First-principles data

Compound & Symmetry & Theory & Remark & Result & experiment \\
\hline
KTlFeBr$_{5}$ & C2/c & hybrid DFT (HSE06) & - & maximum magnitude of the atomic-sphere moment μ(Fe) 3.91 Bohr magnetons; maximum magnitude of the atomic-sphere moment μ(Br) 0.14 Bohr magnetons & - \\
CoGe$_{2}$F$_{6}$ & C2/c & hybrid DFT (HSE06) & - & maximum magnitude of the atomic-sphere moment μ(Co) 2.66 Bohr magnetons & - \\
NaTiP2O7 & P21/c & hybrid DFT (HSE06) & - & maximum magnitude of the atomic-sphere moment μ(Ti) 0.70 Bohr magnetons & - \\
CuMn(PO$_{4}$)$_{2}$ & P1 & hybrid DFT (HSE06) & - & maximum magnitude of the atomic-sphere moment μ(Mn) 3.25 Bohr magnetons; maximum magnitude of the atomic-sphere moment μ(Cu) 1.19 Bohr magnetons; maximum magnitude of the atomic-sphere moment μ(O) 0.13 Bohr magnetons & - \\
BiCr$_{2}$IrO$_{8}$ & Cmmm & hybrid DFT (HSE06) & - & maximum magnitude of the atomic-sphere moment μ(Cr) 2.39 Bohr magnetons; maximum magnitude of the atomic-sphere moment μ(Ir) 0.81 Bohr magnetons; maximum magnitude of the atomic-sphere moment μ(O) 0.16 Bohr magnetons & - \\
Sr2ErCu2GaO7 & Ima2 & hybrid DFT (HSE06) & 4f moments left out & maximum magnitude of the atomic-sphere moment μ(Cu) 0.67 Bohr magnetons & - \\
LiNpO2(AsO4) & P-1 & hybrid DFT (HSE06) & - & maximum magnitude of the atomic-sphere moment μ(Np) 0.81 Bohr magnetons & - \\
Ba$_{2}$CuWO$_{6}$ & I4/mmm & hybrid DFT (HSE06) & - & maximum magnitude of the atomic-sphere moment μ(Cu) 0.78 Bohr magnetons & - \\
Ca$_{2}$V$_{3}$O$_{8}$ & C2/m & hybrid DFT (HSE06) & - & maximum magnitude of the atomic-sphere moment μ(V) 0.80 Bohr magnetons & - \\
CaInUCl$_{6}$ & P-31c & hybrid DFT (HSE06) & - & maximum magnitude of the atomic-sphere moment μ(U) 2.72 Bohr magnetons & - \\
orthorhombic GdMn$_{2}$O$_{5}$ & - & hybrid DFT (HSE06) & - & maximum magnitude of the atomic-sphere moment μ(Gd) 6.89 Bohr magnetons; maximum magnitude of the atomic-sphere moment μ(Mn) 3.28 Bohr magnetons & GdMn2O5 (phase not stated): ordered moment 5.14 μB (single crystal, for Gd, 5 K, Gd1/Gd2 sites, scaled to assumed Mn moments of 3 and 4 muB, non-resonant magnetic X-ray scattering) \\
FrTlNiF$_{6}$ & Imma & hybrid DFT (HSE06) & - & maximum magnitude of the atomic-sphere moment μ(Ni) 1.74 Bohr magnetons & - \\
Tl3Cu2PdBr8 & P-3m1 & hybrid DFT (HSE06) & - & maximum magnitude of the atomic-sphere moment μ(Pd) 0.70 Bohr magnetons & - \\
Rb$_{3}$LiCo$_{2}$Br$_{8}$ & P-3m1 & hybrid DFT (HSE06) & - & maximum magnitude of the atomic-sphere moment μ(Co) 2.59 Bohr magnetons & - \\
KNiIrBr$_{6}$ & P312 & hybrid DFT (HSE06) & - & maximum magnitude of the atomic-sphere moment μ(Ni) 1.65 Bohr magnetons & - \\
CaPaWO$_{6}$ & P-31c & hybrid DFT (HSE06) & - & maximum magnitude of the atomic-sphere moment μ(W) 0.40 Bohr magnetons & - \\
MgAlVO$_{4}$ & Imma & hybrid DFT (HSE06) & - & maximum magnitude of the atomic-sphere moment μ(V) 1.51 Bohr magnetons & - \\
Mn$_{2}$Ti$_{3}$V(PO$_{4}$)$_{6}$ & P1 & hybrid DFT (HSE06) & - & maximum magnitude of the atomic-sphere moment μ(Mn) 4.37 Bohr magnetons; maximum magnitude of the atomic-sphere moment μ(V) 1.53 Bohr magnetons; maximum magnitude of the atomic-sphere moment μ(Ti) 0.69 Bohr magnetons & - \\
Na$_{2}$U(PO$_{4}$)$_{2}$ & P-3 & hybrid DFT (HSE06) & - & maximum magnitude of the atomic-sphere moment μ(U) 1.71 Bohr magnetons & - \\
C$_{11}$H$_{16}$Cu$_{3}$N$_{6}$OS$_{3}$ & P-1 & hybrid DFT (HSE06) & - & maximum magnitude of the atomic-sphere moment μ(Cu) 0.66 Bohr magnetons & - \\
RhRuO$_{4}$ & P2$_{1}$/c & hybrid DFT (HSE06) & - & maximum magnitude of the atomic-sphere moment μ(Ru) 0.98 Bohr magnetons; maximum magnitude of the atomic-sphere moment μ(Rh) 0.41 Bohr magnetons & - \\
BaTbMn$_{2}$O$_{5}$ & P4/nmm & hybrid DFT (HSE06) & 4f moments left out & maximum magnitude of the atomic-sphere moment μ(Mn) 3.93 Bohr magnetons & - \\
CeEr$_{2}$YN$_{4}$ & P2/m & hybrid DFT (HSE06) & 4f moments left out & maximum magnitude of the atomic-sphere moment μ(Ce) 0.78 Bohr magnetons & - \\
LiTlFeBr$_{4}$ & I-4 & hybrid DFT (HSE06) & - & maximum magnitude of the atomic-sphere moment μ(Fe) 3.58 Bohr magnetons & - \\